* H4SnNCl3 (R3): HSE06 volume 21.0 Å³ per atom